Computed values

r2SCAN + transition-state theory predicts that interstitial H in a non-crystalline In-Sn-Zn mixed oxide (In:Sn:Zn = 1:1:1 by moles of metal) (structure 5, 150 atoms per cell) (remark: a learned potential made the glass; the activation energy is too high, to judge by measurements on In-Ga-Zn oxides) has a log D (base 10, D in cm²/s) for the +1 charge state at 100 °C of -18.7, a log D (base 10, D in cm²/s) for the +1 charge state at 200 °C of -15.0, a log D (base 10, D in cm²/s) for the +1 charge state at 300 °C of -12.6 and a log D (base 10, D in cm²/s) for the +1 charge state at 400 °C of -11.0. r2SCAN + transition-state theory predicts that H_i in a-In-Zn-O (In:Zn = 1:2) (structure 3, 156 atoms per cell) (remark: a learned potential made the glass; the activation energy is too high, to judge by measurements) has a log D (base 10, D in cm²/s) for the +1 charge state at 100 °C of -16.6, a log D (base 10, D in cm²/s) for the +1 charge state at 200 °C of -13.5, a log D (base 10, D in cm²/s) for the +1 charge state at 300 °C of -11.4 and a log D (base 10, D in cm²/s) for the +1 charge state at 400 °C of -9.9. DD-PBE0 + transition-state theory with r2SCAN prefactors gives H_i in a-In-Si-O (In:Si = 5:1) (structure 6, 155 atoms per cell) (remark: a learned potential made the glass; the activation energy is too high, to judge by measurements on In-Ga-Zn oxides) a log D (base 10, D in cm²/s) for the +1 charge state at 100 °C of -22.7, a log D (base 10, D in cm²/s) for the +1 charge state at 200 °C of -18.3, a log D (base 10, D in cm²/s) for the +1 charge state at 300 °C of -15.4 and a log D (base 10, D in cm²/s) for the +1 charge state at 400 °C of -13.3. DD-PBE0 + transition-state theory with r2SCAN prefactors predicts that interstitial H in amorphous SnO2 (mean over samples) (remark: a learned potential made the glass; the activation energy is too high, to judge by measurements on In-Ga-Zn oxides) has a log D (base 10, D in cm²/s) for the +1 charge state at 100 °C of -18.7, a log D (base 10, D in cm²/s) for the +1 charge state at 200 °C of -15.1, a log D (base 10, D in cm²/s) for the +1 charge state at 300 °C of -12.7 and a log D (base 10, D in cm²/s) for the +1 charge state at 400 °C of -11.1. DD-PBE0 + transition-state theory with r2SCAN prefactors gives interstitial H in amorphous Sn-Zn oxide (Sn:Zn = 1:1) (155-atom sample no. 5) (remark: a learned potential made the glass; the activation energy is too high, to judge by measurements on In-Ga-Zn oxides) a log D (base 10, D in cm²/s) for the +1 charge state at 100 °C of -17.7, a log D (base 10, D in cm²/s) for the +1 charge state at 200 °C of -14.4, a log D (base 10, D in cm²/s) for the +1 charge state at 300 °C of -12.2 and a log D (base 10, D in cm²/s) for the +1 charge state at 400 °C of -10.6. HSE06 (relaxed in HSE06) + transition-state theory with r2SCAN prefactors predicts that hydrogen interstitial (H_i) in amorphous Ga2O3 (mean value over samples) (remark: a learned potential made the glass; the activation energy is too high, to judge by measurements) has a log D (base 10, D in cm²/s) for the +1 charge state at 100 °C of -18.2, a log D (base 10, D in cm²/s) for the +1 charge state at 200 °C of -14.7, a log D (base 10, D in cm²/s) for the +1 charge state at 300 °C of -12.4 and a log D (base 10, D in cm²/s) for the +1 charge state at 400 °C of -10.8. DD-PBE0 + transition-state theory with r2SCAN prefactors gives interstitial H in amorphous In2O3 (in cells of 150 atoms) (structure 2, 150 atoms per cell) (remark: a learned potential made the glass; the activation energy is too high, to judge by measurements on In-Ga-Zn oxides) a log D (base 10, D in cm²/s) for the +1 charge state at 100 °C of -20.6, a log D (base 10, D in cm²/s) for the +1 charge state at 200 °C of -16.6, a log D (base 10, D in cm²/s) for the +1 charge state at 300 °C of -13.9 and a log D (base 10, D in cm²/s) for the +1 charge state at 400 °C of -12.1. HISS + transition-state theory with r2SCAN prefactors predicts that H_i in a-In-Ti-O (In:Ti = 5:1) (structure 3, 155 atoms per cell) (remark: a learned potential made the glass; the activation energy is too high, to judge by measurements on In-Ga-Zn oxides) has a log D (base 10, D in cm²/s) for the +1 charge state at 100 °C of -20.2, a log D (base 10, D in cm²/s) for the +1 charge state at 200 °C of -16.3, a log D (base 10, D in cm²/s) for the +1 charge state at 300 °C of -13.8 and a log D (base 10, D in cm²/s) for the +1 charge state at 400 °C of -12.0. HISS + transition-state theory with r2SCAN prefactors gives interstitial H in a non-crystalline In-Ga-Zn mixed oxide (In:Ga:Zn = 1:1:2 by moles of metal) (structure 4, 162 atoms per cell) (remark: a learned potential made the glass; the activation energy is too high, to judge by measurements) a lg(D / cm² s⁻¹) at 400 °C, Fermi level at E_C, with trapping at charge -1 of -12.7. DD-PBE0 + transition-state theory with r2SCAN prefactors gives missing oxygen atom in a low-density amorphous InGaZnO4 network of 5.24 g/cm³ (structure 3, 168 atoms per cell) (remark: a learned potential made the glass; not checked against measurements; corrected for the glass's own relaxation) a log D (base 10, D in cm²/s) for the +2 charge state at 100 °C of -22.7, a log D (base 10, D in cm²/s) for the +2 charge state at 200 °C of -17.9, a log D (base 10, D in cm²/s) for the +2 charge state at 300 °C of -14.8 and a log D (base 10, D in cm²/s) for the +2 charge state at 400 °C of -12.7. HSE06 (relaxed in HSE06) + transition-state theory with r2SCAN prefactors gives H_i in a-Ga-Zn-O (Ga:Zn = 1:1) (structure 7, 162 atoms per cell) (remark: a learned potential made the glass; the activation energy is too high, to judge by measurements) a lg(D / cm² s⁻¹) at 100 °C, Fermi level at E_C, with trapping at charge -1 of -17.3, a lg(D / cm² s⁻¹) at 200 °C, Fermi level at E_C, with trapping at charge -1 of -14.1, a lg(D / cm² s⁻¹) at 300 °C, Fermi level at E_C, with trapping at charge -1 of -12.0 and a lg(D / cm² s⁻¹) at 400 °C, Fermi level at E_C, with trapping at charge -1 of -10.6. HSE06 (relaxed in HSE06) + transition-state theory with r2SCAN prefactors predicts that H_i in a-In-Ge-O (In:Ge = 5:1) (structure 2, 155 atoms per cell) (remark: a learned potential made the glass; the activation energy is too high, to judge by measurements on In-Ga-Zn oxides; corrected for the glass's own relaxation) has a log D (base 10, D in cm²/s) for the +1 charge state at 100 °C of -19.7, a log D (base 10, D in cm²/s) for the +1 charge state at 200 °C of -15.9, a log D (base 10, D in cm²/s) for the +1 charge state at 300 °C of -13.5 and a log D (base 10, D in cm²/s) for the +1 charge state at 400 °C of -11.8. r2SCAN + transition-state theory predicts that interstitial H in a non-crystalline In-Hf-Zn mixed oxide (In:Hf:Zn = 3:1:2 by moles of metal) (structure 1, 145 atoms per cell) (remark: a learned potential made the glass; the activation energy is too high, to judge by measurements on In-Ga-Zn oxides) has a log D (base 10, D in cm²/s) for the +1 charge state at 100 °C of -16.6, a log D (base 10, D in cm²/s) for the +1 charge state at 200 °C of -13.5, a log D (base 10, D in cm²/s) for the +1 charge state at 300 °C of -11.5 and a log D (base 10, D in cm²/s) for the +1 charge state at 400 °C of -10.1. HISS + transition-state theory with r2SCAN prefactors gives H_i in a-In-W-O (In:W = 5:1) (structure 6, 165 atoms per cell) (remark: a learned potential made the glass; the activation energy is too high, to judge by measurements on In-Ga-Zn oxides) a lg(D / cm² s⁻¹) at 200 °C, Fermi level at E_C, with trapping at charge -1 of -18.0 and a lg(D / cm² s⁻¹) at 400 °C, Fermi level at E_C, with trapping at charge -1 of -12.6. HSE06 (relaxed in HSE06) + transition-state theory with r2SCAN prefactors gives interstitial H in a non-crystalline In-Ga-Sn mixed oxide (In:Ga:Sn = 4:1:1 by moles of metal) (structure 5, 155 atoms per cell) (remark: a learned potential made the glass; the activation energy is too high, to judge by measurements on In-Ga-Zn oxides) a log D (base 10, D in cm²/s) for the +1 charge state at 100 °C of -20.3, a log D (base 10, D in cm²/s) for the +1 charge state at 200 °C of -16.3, a log D (base 10, D in cm²/s) for the +1 charge state at 300 °C of -13.6 and a log D (base 10, D in cm²/s) for the +1 charge state at 400 °C of -11.7. r2SCAN + transition-state theory predicts that interstitial H in amorphous In-Ga-Sn-Zn oxide (In:Ga:Sn:Zn = 2:1:1:2) (145-atom sample no. 1) (remark: a learned potential made the glass; the activation energy is too high, to judge by measurements on In-Ga-Zn oxides) has a log D (base 10, D in cm²/s) for the +1 charge state at 100 °C of -18.3, a log D (base 10, D in cm²/s) for the +1 charge state at 200 °C of -14.7, a log D (base 10, D in cm²/s) for the +1 charge state at 300 °C of -12.4 and a log D (base 10, D in cm²/s) for the +1 charge state at 400 °C of -10.8.